SnPbBe2SeTe3 in Pm
functional: DFT (r2SCAN)
mean electron mass: 0.27 electron masses

sodium tin arsenide (NaSnAs) in P63mc
functional: r2SCAN+rVV10
mean electron mass: 0.26 electron masses

barium gold arsenide (Ba2AuAs) in R3m
functional: DFT (PBEsol)
mean electron mass: 0.37 electron masses

SrZrSi2O7 in Cmcm
functional: DFT (r2SCAN)
remark: doubtful
mean electron mass: 1.78 electron masses